{"formula": "cubic Hf1 Pt1 Si1", "sg": "F4̄3m, No. 216", "case": "uniaxially strained by +2% along [001], zero transverse strain", "xc": "PET-MAD-S 1.6 (machine-learned potential)", "ΔE vs. the undeformed cell [meV/atom]": 5.562, "applied uniaxial stress (σ > 0 for tension) [GPa]": 4.660}
{"formula": "rock-salt SrO", "case": "under uniaxial strain of -2.4% in the [111] direction", "xc": "r²SCAN", "ΔE vs. the undeformed cell [meV/atom]": 4.198, "applied uniaxial stress (σ > 0 for tension) [GPa]": -3.184}
{"formula": "Sr3CaO4", "sg": "Pm-3m", "case": "+0.5% uniaxial strain along [001]", "xc": "GGA-PBEsol", "ΔE vs. the undeformed cell [meV/atom]": 0.164, "applied uniaxial stress (σ > 0 for tension) [GPa]": 0.838}
{"formula": "tetragonal Al1 B3 N4", "sg": "P4̄m2, No. 115", "case": "under uniaxial strain of +1.5% in the [110] direction", "xc": "r²SCAN", "ΔE vs. the undeformed cell [meV/atom]": 2.294, "applied uniaxial stress (σ > 0 for tension) [GPa]": 7.512}
{"formula": "trigonal Cd4 Hg2 S1 Te5", "sg": "P3m1, No. 156", "case": "+2% (0001) biaxial strain", "xc": "PET-OMAD-S (machine-learned potential)", "ΔE vs. the undeformed cell [meV/atom]": 5.682, "average of the two in-plane principal stresses (tension taken as positive) [GPa]": 1.387}
{"formula": "cubic Cs3 F1 O4 Te1", "sg": "P4̄3m, No. 215", "case": "+3% (111) biaxial strain", "xc": "SevenNet-l3i5+D3(BJ) (machine-learned potential)", "ΔE vs. the undeformed cell [meV/atom]": 5.544, "average of the two in-plane principal stresses (tension taken as positive) [GPa]": 1.030}
{"formula": "CsRbK2Au2Sb2", "sg": "Pm", "case": "-1.5% biaxial strain in the (001) plane", "xc": "GGA-PBEsol", "ΔE vs. the undeformed cell [meV/atom]": 0.694, "average of the two in-plane principal stresses (tension taken as positive) [GPa]": -0.209}
{"formula": "zircon-type ZrSiO₄", "case": "+3% (110) biaxial strain", "xc": "GGA-PBEsol", "ΔE vs. the undeformed cell [meV/atom]": 18.61, "average of the two in-plane principal stresses (tension taken as positive) [GPa]": 8.932}
{"formula": "InSb-I", "case": "+2% (001) biaxial strain", "xc": "GGA-PBEsol", "ΔE vs. the undeformed cell [meV/atom]": 4.614, "average of the two in-plane principal stresses (tension taken as positive) [GPa]": 1.073}
{"formula": "tetragonal ordered In₀.₅Ga₀.₅Te", "sg": "I4/mcm, No. 140", "case": "under uniaxial strain of -1.5% in the [100] direction", "xc": "LDA", "ΔE vs. the undeformed cell [meV/atom]": 0.816, "applied uniaxial stress (σ > 0 for tension) [GPa]": -0.626}
{"formula": "Ag5BrI4", "sg": "I4/mmm", "case": "+1% biaxial strain in the (110) plane", "xc": "AM05", "ΔE vs. the undeformed cell [meV/atom]": 1.219, "average of the two in-plane principal stresses (tension taken as positive) [GPa]": 0.700}
{"formula": "rhombohedral O12 W1 Y6", "sg": "R3̄, No. 148", "case": "uniaxially strained by +2.4% along [0001], zero transverse strain", "xc": "GGA-PBEsol", "ΔE vs. the undeformed cell [meV/atom]": 5.944, "applied uniaxial stress (σ > 0 for tension) [GPa]": 5.737}